Calculated properties

crystal; space group; functional; net moment [μB/atom]
RuSc2Y; Cmcm; DFT-r2SCAN; 0.14
NH4Ni(HCO2)Cl2; C2/c; r2SCAN+U+rVV10; 0.17
BaCl5MnTl; C2/c; r2SCAN+U+rVV10; 0.00
F3FeI; P21/c; r2SCAN+U; 0.00
NbFe2B; Cmcm; DFT-r2SCAN; 0.00
Ac3K3NpO8; R-3m; DFT-r2SCAN; 0.20
GdO6Ra2Sb; Fm-3m; DFT-r2SCAN; 0.70
F6MoNaRb; P-31c; r2SCAN+U; 0.22
CeLi2NaSb2; P-3m1; DFT-r2SCAN; 0.00
K3EuP2S8; P21; r2SCAN+rVV10; 0.43
IrRuY; Imma; DFT-r2SCAN; 0.10
CeAg3Br8; R-3m; r2SCAN+rVV10; 0.08
CeCsF6; P42/m; DFT-r2SCAN; 0.12
Ti3Zn8Zr; P3m1; DFT-r2SCAN; 0.45
LiCe4OS6; P63mc; DFT-r2SCAN; 0.25
MnSn2SbS5; Cmc21; r2SCAN+rVV10; 0.00
F6SnTc; R-3; DFT-r2SCAN; 0.00
CaY3; P4/mmm; DFT-r2SCAN; 0.00
Ag2CdZnF8; P-1; DFT-r2SCAN; 0.00
Cl3Eu; P21/m; r2SCAN+rVV10; 1.50
Co3Mn4Pt; Pmmm; DFT-r2SCAN; 2.14
AlNi6Zr; P4/mmm; DFT-r2SCAN; 0.06
Ca5In4La; P4/mmm; DFT-r2SCAN; 0.00
Cl12Cs4MnSb; P4/mmm; r2SCAN+U+rVV10; 0.00
Na5EuTaP4; Cc; DFT-r2SCAN; 0.64
WFe3Ni12; P4/mmm; DFT-r2SCAN; 0.00
BaMoO3; C2221; r2SCAN+U; 0.00
CrGe2S14Y6; P1; DFT-r2SCAN; 0.00
Cs2PaI4Br2; C2/m; r2SCAN+rVV10; 0.00
Zn2FeWO6; P1; r2SCAN+U; 0.00
Br6CsTlU; P-31c; r2SCAN+U; 0.22
Fe15GaGe4; P4/mmm; DFT-r2SCAN; 1.91